First-principles data

## the gas-phase protolysis Al(CH3)2Cl + (CH3)2NNH2 → Al(CH3N(CH3)NH)(CH3)Cl + CH4
ωB97X-D3(BJ) results
length of the newly formed Al–N bond in the first product: 1.82 Å
Mayer bond order of the new Al-N bond in the first product: 1.43
Hirshfeld charge of Al in the first product: 0.49 e
d(H–C) of the new bond in the second product: 1.10 Å
H–C Mayer bond order in the second product (new bond): 1.00